According to PET-OMat, harmonic, on a structure that the potential relaxed and DFT didn't, LiCu5Be(BF4)F12 (P1, triclinic) has a frequency of the softest zone-centre optic mode with a machine-learning interatomic potential (negative when imaginary) of 73 cm⁻¹, a maximum phonon frequency at Γ from a machine-learned interatomic potential (no NAC) of 1098 cm⁻¹, a lowest phonon frequency at cell-doubling wavevectors from a machine-learning potential (negative if imaginary) of 34 cm⁻¹, a largest imaginary phonon frequency from a machine-learning potential (given as negative, 0 if none) of 0 cm⁻¹, a highest phonon frequency from a machine-learned interatomic potential of 1134 cm⁻¹ and a mean phonon frequency ⟨ω⟩ (MLIP) of 314 cm⁻¹.